Simulation summary

r²SCAN gives CsK2Al3F12 (cesium potassium aluminum fluoride) (R-3m, rhombohedral) a V/N of 15 Å^3/atom.
r²SCAN gives LaRh2As2 (lanthanum rhodium arsenide) (C2/m, monoclinic) a worst-axis resistivity scaling figure of merit ρ_0 × λ of 22.5 ×10⁻¹⁶ Ω m².
r2SCAN+rVV10 predicts that Rb2AgGdCl6 (rubidium silver gadolinium chloride) (Fm-3m, cubic) has an electron DOS mass m_de of 25 m₀, an effective conduction band density of states (300 K) of 3.1e+21 cm^-3, a separation between the lowest conduction band and the next one of the same spin of 0.07 eV, an absolute energy difference between the majority- and minority-spin conduction band edges of 0.92 eV, a m_h* of 1.0 m₀ and a hole density-of-states effective mass of 5.8 m₀.
r²SCAN gives Li2CaRuF8 (Cmmm) an electron DOS mass m_de of 31 m₀, an effective conduction band density of states (300 K) of 4.4e+21 cm^-3, a separation between the lowest conduction band and the next one of the same spin of 0.08 eV, a hole density-of-states effective mass of 38 m₀, an effective density of states in the valence band at 300 K of 5.8e+21 cm^-3 and a spacing between the uppermost valence band and the next one of like spin of 0.73 eV.
r²SCAN gives Zr2PdCu2 intermetallic (P4/mbm, tetragonal) a perceptual lightness L* of 72, a CIE a* of 9, a CIELAB yellow-blue coordinate b* of -2 and a chroma (C*_ab) of 9.
r2SCAN+U+rVV10 predicts that MgCr2F12 (magnesium chromium fluoride) (P-1, triclinic) has a principal component of the electric field gradient at the magnesium site of -0.36 ×10²¹ V/m², an EFG asymmetry (Mg) of 0.33, a magnitude of e²qQ/h at the Mg site of 1.75 MHz, a position of the highest-frequency peak in the magnesium NQR spectrum of 0.515 MHz, a principal component of the electric field gradient at the chromium site of 10.3 ×10²¹ V/m² and an EFG asymmetry (Cr) of 0.67.
r²SCAN gives Y2MgPt4Ge3 (yttrium magnesium platinum germanide) (P-4m2, tetragonal) a n(Y 4d) per atom summed over filled states of 2.0, an yttrium 4d band centre (filled states only, Fermi level at zero) of -2.79 eV, a n(Pt 5d) per atom summed over filled states of 9.0, a platinum 5d band centre (filled states only, Fermi level at zero) of -3.96 eV, a n(Ge 4s) per atom summed over filled states of 1.4 and a germanium 4s band centre (filled states only, Fermi level at zero) of -9.51 eV.
r²SCAN gives Bi2CuIrO8 (bismuth copper iridium oxide) (Cmmm, orthorhombic) a C44 of 26.7 GPa, a C55 of 88.5 GPa and a C66 of 30.4 GPa.
r²SCAN gives SbSi3Zr5 (P63/mcm, hexagonal) a mean ε2 over 800–2500 nm (interband only, no Drude term) of 35.
r²SCAN gives YNi (Cmcm) a N(E_F) of 0.74 per eV per atom.
r²SCAN predicts that Ba13In2 (P-1) has a C24 of 1.2 GPa, a C25 of 1.1 GPa, a C26 of 1.2 GPa, a C34 of 1.1 GPa, a C35 of -2.3 GPa and a C36 of -1.0 GPa.
r2SCAN+rVV10 predicts that Ba6BrGa2I3 (C2/m, monoclinic) has a n(I 5p) per atom summed over filled states of 5.7, an iodine 5p band centre (filled states only, Fermi level at zero) of -5.04 eV, a n(Br 4p) per atom summed over filled states of 5.8 and a bromine 4p band centre (filled states only, Fermi level at zero) of -5.76 eV.